Calculated properties

## alpha-alumina (space group R-3c), oxygen-site carbon neighboring the hydrogen interstitial (C<sub>O</sub>–H<sub>i</sub>), in its lowest form at each charge
HSE results
remark: the supercell may bias an open shell's anisotropy; not checked against measurements
(0/-1) charge transition level above the VBM at -1.5% hydrostatic volume change: 3.663 eV
(0/-1) charge transition level above the VBM at +1.5% hydrostatic volume change: 3.583 eV
(0/-1) charge transition level above the VBM at -2% biaxial strain in the (001) plane: 3.729 eV
(0/-1) charge transition level above the VBM at +2% biaxial strain in the (001) plane: 3.335 eV
ε(0/-1) − E<sub>VBM</sub> for the lowest-energy orientation under [100] uniaxial stress at -1% strain: 3.656 eV
ε(0/-1) − E<sub>VBM</sub> for the lowest-energy orientation under [100] uniaxial stress at +1% strain: 3.588 eV

## α-quartz silica (space group P3<sub>2</sub>21), silicon-site beryllium (Be<sub>Si</sub>), in its lowest form at each charge
HSE results
remark: the supercell may bias an open shell's anisotropy; not checked against measurements
(-1/-2) charge transition level above the VBM at -1.5% hydrostatic volume change: 3.454 eV
(-1/-2) charge transition level above the VBM at +1.5% hydrostatic volume change: 3.495 eV
(-1/-2) charge transition level above the VBM at -2% biaxial strain in the (001) plane: 3.400 eV
(-1/-2) charge transition level above the VBM at +2% biaxial strain in the (001) plane: 3.550 eV
ε(-1/-2) − E<sub>VBM</sub> for the lowest-energy orientation under [100] uniaxial stress at -1% strain: 3.478 eV
ε(-1/-2) − E<sub>VBM</sub> for the lowest-energy orientation under [100] uniaxial stress at +1% strain: 3.498 eV

## monoclinic HfO2 (space group P21/c), As on Hf's site, in its lowest form at each charge
HSE results
remark: not checked against measurements
(+1/-1) charge transition level above the VBM at -1.5% hydrostatic volume change: 2.437 eV
(+1/-1) charge transition level above the VBM at +1.5% hydrostatic volume change: 2.238 eV
(+1/-1) charge transition level above the VBM at -2% biaxial strain in the (001) plane: 2.718 eV
(+1/-1) charge transition level above the VBM at +2% biaxial strain in the (001) plane: 2.043 eV
Fermi level above E<sub>V</sub> at which the stable charge state changes between +1 and -1, at -1% strain under uniaxial stress along [100]: 2.410 eV
Fermi level above E<sub>V</sub> at which the stable charge state changes between +1 and -1, at +1% strain under uniaxial stress along [100]: 2.247 eV

## 4H-silicon carbide, carbon-site phosphorus neighboring the hydrogen interstitial (P<sub>C</sub>–H<sub>i</sub>), in its lowest form at each charge
HSE results
remark: the pair may not be bound; not checked against measurements
(+2/0) charge transition level above the VBM at -1.5% hydrostatic volume change: 1.125 eV
(+2/0) charge transition level above the VBM at -2% biaxial strain in the (001) plane: 1.043 eV
(+2/0) charge transition level above the VBM at +2% biaxial strain in the (001) plane: 1.027 eV
ε(+2/0) − E<sub>VBM</sub> for the lowest-energy orientation under [100] uniaxial stress at -1% strain: 1.061 eV
ε(+2/0) − E<sub>VBM</sub> for the lowest-energy orientation under [100] uniaxial stress at +1% strain: 1.091 eV

## wurtzite ZnO (space group P63mc), vacancy of Zn, in its lowest form at each charge
HSE results
remark: not checked against measurements
(0/-1) charge transition level above the VBM at -1.5% hydrostatic volume change: 0.753 eV
(0/-1) charge transition level above the VBM at +1.5% hydrostatic volume change: 0.804 eV
(0/-1) charge transition level above the VBM at -2% biaxial strain in the (001) plane: 0.738 eV
(0/-1) charge transition level above the VBM at +2% biaxial strain in the (001) plane: 0.817 eV
ε(0/-1) − E<sub>VBM</sub> for the lowest-energy orientation under [100] uniaxial stress at -1% strain: 0.756 eV
ε(0/-1) − E<sub>VBM</sub> for the lowest-energy orientation under [100] uniaxial stress at +1% strain: 0.769 eV

## wurtzite GaN (space group P63mc), P on N's site next to interstitial H, in its lowest form at each charge
HSE results
remark: not checked against measurements
(+1/-1) charge transition level above the VBM at -1.5% hydrostatic volume change: 2.660 eV
(+1/-1) charge transition level above the VBM at +1.5% hydrostatic volume change: 2.698 eV
(+1/-1) charge transition level above the VBM at -2% biaxial strain in the (001) plane: 2.569 eV
(+1/-1) charge transition level above the VBM at +2% biaxial strain in the (001) plane: 2.636 eV
ε(+1/-1) − E<sub>VBM</sub> for the lowest-energy orientation under [100] uniaxial stress at -1% strain: 2.625 eV
ε(+1/-1) − E<sub>VBM</sub> for the lowest-energy orientation under [100] uniaxial stress at +1% strain: 2.660 eV

## bixbyite yttrium oxide, oxygen-site fluorine neighboring oxygen-site fluorine (F<sub>O</sub>–F<sub>O</sub>), in its lowest form at each charge
HSE results
remark: the pair may not be bound; its two charges lie on unlike sites or axes; not checked against measurements
(+2/0) charge transition level above the VBM at -1.5% hydrostatic volume change: 4.726 eV
(+2/0) charge transition level above the VBM at +1.5% hydrostatic volume change: 4.690 eV
charge transition level ε(+2/0) relative to the VBM at -2% biaxial strain in the (001) plane, most favorable defect orientation: 4.710 eV
charge transition level ε(+2/0) relative to the VBM at +2% biaxial strain in the (001) plane, most favorable defect orientation: 4.638 eV
ε(+2/0) − E<sub>VBM</sub> for the lowest-energy orientation under [110] uniaxial stress at -1% strain: 4.707 eV
ε(+2/0) − E<sub>VBM</sub> for the lowest-energy orientation under [110] uniaxial stress at +1% strain: 4.694 eV

## rutile tin dioxide (space group P4<sub>2</sub>/mnm), tin-site magnesium (Mg<sub>Sn</sub>), in its lowest form at each charge
HSE results
remark: the supercell may bias an open shell's anisotropy; not checked against measurements
(-1/-2) charge transition level above the VBM at -1.5% hydrostatic volume change: 1.205 eV
(-1/-2) charge transition level above the VBM at +1.5% hydrostatic volume change: 1.203 eV
(-1/-2) charge transition level above the VBM at -2% biaxial strain in the (001) plane: 1.200 eV
(-1/-2) charge transition level above the VBM at +2% biaxial strain in the (001) plane: 1.215 eV
Fermi level above E<sub>V</sub> at which the stable charge state changes between -1 and -2, at -1% strain under uniaxial stress along [100]: 1.207 eV
Fermi level above E<sub>V</sub> at which the stable charge state changes between -1 and -2, at +1% strain under uniaxial stress along [100]: 1.207 eV

## MgO (space group Fm-3m), Zr on Mg's site, in its lowest form at each charge
HSE results
remark: the supercell may bias an open shell's anisotropy; not checked against measurements
(+2/+1) charge transition level above the VBM at -1.5% hydrostatic volume change: 4.910 eV
(+2/+1) charge transition level above the VBM at +1.5% hydrostatic volume change: 4.938 eV
charge transition level ε(+2/+1) relative to the VBM at -2% biaxial strain in the (001) plane, most favorable defect orientation: 4.832 eV
charge transition level ε(+2/+1) relative to the VBM at +2% biaxial strain in the (001) plane, most favorable defect orientation: 4.872 eV
ε(+2/+1) − E<sub>VBM</sub> for the lowest-energy orientation under [110] uniaxial stress at -1% strain: 4.878 eV
ε(+2/+1) − E<sub>VBM</sub> for the lowest-energy orientation under [110] uniaxial stress at +1% strain: 4.867 eV

## wurtzite AlN (space group P63mc), vacancy of Al next to interstitial H, in its lowest form at each charge
HSE results
remark: not checked against measurements
(-1/-2) charge transition level above the VBM at -1.5% hydrostatic volume change: 2.326 eV
(-1/-2) charge transition level above the VBM at +1.5% hydrostatic volume change: 2.274 eV
(-1/-2) charge transition level above the VBM at -2% biaxial strain in the (001) plane: 2.491 eV
(-1/-2) charge transition level above the VBM at +2% biaxial strain in the (001) plane: 2.058 eV
ε(-1/-2) − E<sub>VBM</sub> for the lowest-energy orientation under [100] uniaxial stress at -1% strain: 2.342 eV
ε(-1/-2) − E<sub>VBM</sub> for the lowest-energy orientation under [100] uniaxial stress at +1% strain: 2.259 eV

## silicon, substitutional gold impurity (Au<sub>Si</sub>), in its lowest form at each charge
HSE results
remark: the spin is unsure
(0/-1) charge transition level above the VBM at -1.5% hydrostatic volume change: 0.609 eV
(0/-1) charge transition level above the VBM at +1.5% hydrostatic volume change: 0.616 eV
charge transition level ε(0/-1) relative to the VBM at -2% biaxial strain in the (001) plane, most favorable defect orientation: 0.607 eV
charge transition level ε(0/-1) relative to the VBM at +2% biaxial strain in the (001) plane, most favorable defect orientation: 0.378 eV
ε(0/-1) − E<sub>VBM</sub> for the lowest-energy orientation under [110] uniaxial stress at +1% strain: 0.599 eV

## IGZO (space group P2/m), oxygen interstitial (O<sub>i</sub>), with its cations ordered, in its lowest form at each charge
HSE results
remark: not checked against measurements
(0/-2) charge transition level above the VBM at -1.5% hydrostatic volume change: 2.778 eV
(0/-2) charge transition level above the VBM at +1.5% hydrostatic volume change: 2.851 eV
(0/-2) charge transition level above the VBM at -2% biaxial strain in the (001) plane: 3.036 eV
(0/-2) charge transition level above the VBM at +2% biaxial strain in the (001) plane: 2.544 eV
Fermi level above E<sub>V</sub> at which the stable charge state changes between 0 and -2, at -1% strain under uniaxial stress along [100]: 2.830 eV
Fermi level above E<sub>V</sub> at which the stable charge state changes between 0 and -2, at +1% strain under uniaxial stress along [100]: 2.805 eV

## beta-Ga2O3 (space group C2/m), Li on Ga's site next to interstitial H, in its lowest form at each charge
HSE results
remark: the supercell may bias an open shell's anisotropy; not checked against measurements
(+1/0) charge transition level above the VBM at -1.5% hydrostatic volume change: 1.039 eV
(+1/0) charge transition level above the VBM at +1.5% hydrostatic volume change: 1.090 eV
(+1/0) charge transition level above the VBM at -2% biaxial strain in the (001) plane: 0.958 eV
(+1/0) charge transition level above the VBM at +2% biaxial strain in the (001) plane: 1.096 eV
Fermi level above E<sub>V</sub> at which the stable charge state changes between +1 and 0, at -1% strain under uniaxial stress along [100]: 1.028 eV
Fermi level above E<sub>V</sub> at which the stable charge state changes between +1 and 0, at +1% strain under uniaxial stress along [100]: 1.102 eV

## beta-Si3N4 (space group P63/m), N on Si's site, in its lowest form at each charge
HSE results
remark: the supercell may bias an open shell's anisotropy; not checked against measurements
(0/-1) charge transition level above the VBM at -1.5% hydrostatic volume change: 2.459 eV
(0/-1) charge transition level above the VBM at +1.5% hydrostatic volume change: 2.084 eV
(0/-1) charge transition level above the VBM at -2% biaxial strain in the (001) plane: 2.860 eV
(0/-1) charge transition level above the VBM at +2% biaxial strain in the (001) plane: 1.632 eV
ε(0/-1) − E<sub>VBM</sub> for the lowest-energy orientation under [100] uniaxial stress at -1% strain: 2.354 eV
ε(0/-1) − E<sub>VBM</sub> for the lowest-energy orientation under [100] uniaxial stress at +1% strain: 2.145 eV

## HZO (space group Pc), oxygen vacancy neighboring a zirconium vacancy (V<sub>O</sub>–V<sub>Zr</sub>), an ordered alloy, in its lowest form at each charge
HSE results
remark: the supercell may bias an open shell's anisotropy; not checked against measurements
(-2/-3) charge transition level above the VBM at -1.5% hydrostatic volume change: 5.059 eV
(-2/-3) charge transition level above the VBM at +1.5% hydrostatic volume change: 5.035 eV
(-2/-3) charge transition level above the VBM at -2% biaxial strain in the (001) plane: 5.124 eV
(-2/-3) charge transition level above the VBM at +2% biaxial strain in the (001) plane: 4.979 eV
Fermi level above E<sub>V</sub> at which the stable charge state changes between -2 and -3, at -1% strain under uniaxial stress along [100]: 5.024 eV
Fermi level above E<sub>V</sub> at which the stable charge state changes between -2 and -3, at +1% strain under uniaxial stress along [100]: 5.071 eV

## m-zirconia, zirconium-site technetium (Tc<sub>Zr</sub>), in its lowest form at each charge
HSE results
remark: the supercell may bias an open shell's anisotropy; not checked against measurements
(0/-1) charge transition level above the VBM at -1.5% hydrostatic volume change: 3.953 eV
(0/-1) charge transition level above the VBM at +1.5% hydrostatic volume change: 3.880 eV
(0/-1) charge transition level above the VBM at -2% biaxial strain in the (001) plane: 4.108 eV
(0/-1) charge transition level above the VBM at +2% biaxial strain in the (001) plane: 3.766 eV
Fermi level above E<sub>V</sub> at which the stable charge state changes between 0 and -1, at -1% strain under uniaxial stress along [100]: 3.958 eV
Fermi level above E<sub>V</sub> at which the stable charge state changes between 0 and -1, at +1% strain under uniaxial stress along [100]: 3.857 eV

## diamond (carbon), substitutional tungsten impurity (W<sub>C</sub>), in its lowest form at each charge
HSE results
(0/-1) charge transition level above the VBM at -1.5% hydrostatic volume change: 4.285 eV
(0/-1) charge transition level above the VBM at +1.5% hydrostatic volume change: 4.263 eV
charge transition level ε(0/-1) relative to the VBM at -2% biaxial strain in the (001) plane, most favorable defect orientation: 4.022 eV
charge transition level ε(0/-1) relative to the VBM at +2% biaxial strain in the (001) plane, most favorable defect orientation: 3.893 eV
ε(0/-1) − E<sub>VBM</sub> for the lowest-energy orientation under [110] uniaxial stress at -1% strain: 4.196 eV
ε(0/-1) − E<sub>VBM</sub> for the lowest-energy orientation under [110] uniaxial stress at +1% strain: 4.185 eV